Compound	System	Theory	Remark	Density of states at the Fermi level in cation plane 1 [per eV per cation]	Density of states at the Fermi level in cation plane 2 [per eV per cation]	Density of states at the Fermi level in cation plane 3 [per eV per cation]	Density of states at the Fermi level in cation plane 4 [per eV per cation]	Density of states at the Fermi level in cation plane 5 [per eV per cation]	Density of states at the Fermi level in cation plane 6 [per eV per cation]
short-circuited Ir(111)/Hf₀.₅Zr₀.₅O₂(111)/Ir(111) capacitor with the film in the ferroelectric Pca2_1 phase	6 cation planes thick, ordered alloy, fcc Ir strained to fit the film, abrupt single-domain model, polarization counted from cubic fluorite, polarized from bottom to top, with one O vacancy just under cation plane 2 from the bottom (by its place in the cubic fluorite), on a site that is fourfold in the bulk, one per 45 Å², neutral cell, planes counted from the interface that the polarization points away from	r2SCAN+rVV10	not checked against measurements	0.074	0.0036	0.00015	0.00017	0.0032	0.065
shorted PbTiO₃-based FeCAP (P4mm phase, (001) orientation) with Rh(001) electrodes	16 cation planes thick, ending in TiO2 below and PbO above, fcc Rh strained to fit the film, abrupt single-domain model, polarized toward the top interface, planes counted from the interface that the polarization points away from	r2SCAN+rVV10	not checked against measurements	0.089	0.0041	0.0015	0.00017	5.2e-05	7.8e-06
PbTiO₃(001) thin-film capacitor (polar tetragonal P4mm phase) with Co-terminated CoAl(001) electrodes at zero bias (short circuit)	16 cation planes thick, ending in TiO2 below and PbO above, CsCl-type CoAl strained to fit the film, abrupt single-domain model, polarized away from the top interface, planes counted from the interface that the polarization points away from	r2SCAN+rVV10	not checked against measurements	0.094	0.050	0.0042	0.0019	0.00019	0.00015
a shorted capacitor of wurtzite Al0.67Sc0.33N (0001) between Ir(111) electrodes	8 cation planes thick, ordered alloy with zigzag chains of the rarer cation, fcc Ir strained to fit the film, abrupt single-domain model, polarized from bottom to top, with one N vacancy in the outermost layer at the bottom interface, one per 55 Å², neutral cell, planes counted from the interface that the polarization points away from	r2SCAN+rVV10	not checked against measurements	0.039	0.0029	0.00055	9.8e-05	0.00025	0.00097
(111)-oriented polar orthorhombic ZrO₂ (space group Pca2_1) between short-circuited (0001)-oriented ruthenium electrodes	6 cation planes thick, hcp Ru strained to fit the film, abrupt single-domain model, polarization counted from cubic fluorite, polarized from bottom to top, with one O vacancy just above cation plane 5 from the bottom (by its place in the cubic fluorite), on a site that is fourfold in the bulk, one per 46 Å², neutral cell, planes counted from the interface that the polarization points away from	r2SCAN+rVV10	not checked against measurements	0.091	0.0052	0.00036	0.00073	0.0086	0.15
short-circuited Pt(111)/Hf₀.₅Zr₀.₅O₂(111)/Pt(111) capacitor with the film in the ferroelectric Pca2_1 phase	6 cation planes thick, ordered alloy, fcc Pt strained to fit the film, abrupt single-domain model, polarization counted from cubic fluorite, polarized from bottom to top, with one O vacancy just under cation plane 3 from the bottom (by its place in the cubic fluorite), on a site that is fourfold in the bulk, one per 45 Å², neutral cell, planes counted from the interface that the polarization points away from	r2SCAN+rVV10	not checked against measurements; an electrode reconstructed	0.050	0.0034	0.00014	0.00014	0.0026	0.043
short-circuited TiN(111)/Pca2_1-HfO₂(001)/TiN(111) heterostructure with each electrode terminated by its Ti plane	8 cation planes thick, rock-salt TiN strained to fit the film, abrupt single-domain model, polarization counted from cubic fluorite, with 1/2 O removed and 1/2 F added for each outermost cation at its top interface, polarized away from the top interface, planes counted from the interface that the polarization points away from	r2SCAN+rVV10	not checked against measurements	0.14	0.012	0.00054	5.7e-05	0.00011	0.0014
a shorted capacitor of tetragonal (P4mm) BaTiO3 (001) between Pt(001) electrodes	17 cation planes thick, ending in BaO, fcc Pt strained to fit the film, abrupt single-domain model, with Sr in place of all the outermost cations at its top interface, polarized away from the top interface, planes counted from the interface that the polarization points away from	r2SCAN+rVV10	not checked against measurements	0.013	0.028	0.00034	0.0018	1.6e-05	0.00013
a shorted capacitor of polar (Pca21) Hf0.5Zr0.5O2 (001) between W(110) electrodes	8 cation planes thick, ordered alloy, bcc W strained to fit the film, abrupt single-domain model, polarization counted from cubic fluorite, with Sr in place of all the outermost cations and 1 O removed for each outermost cation at its top interface, polarized away from the top interface, planes counted from the interface that the polarization points away from	r2SCAN+rVV10	not checked against measurements	0.047	0.0022	0.00015	1.8e-05	5.7e-05	0.00061